Calculated properties

Q: What does optB88-vdW//rev-vdW-DF2 give for Zr(C2H4)Cp2Cl adsorbed on Al-terminated D023-ZrAl3(110) (remark: the same calculation in rev-vdW-DF2 missed its lab check)?
A: The ΔE_form (ref. Zr(s), CH4(g), HCl(g), H2(g)) is 8.33 eV.

Q: What does r²SCAN ΔSCF on r²SCAN+rVV10 geometries give for a surface Co atom (bonded to 9 Co, and to 2 C of the adsorbate; 0.1 Å above the adsorbate-free surface's top heavy atom; one of 2 alike) beside intact adsorbed Pt(MeCp)Me3 on clean Co(0001) (adsorbed at an areal density of 1.19/nm²) (remark: its lab check passed, but had no case like this; its calibration, in a metal, may not carry over; at best metastable, as a reacted form is lower; about the mean of a spin-split line)?
A: The Co 2p3/2 BE (vs. EF, one-point calibration to experiment) is 778.26 eV.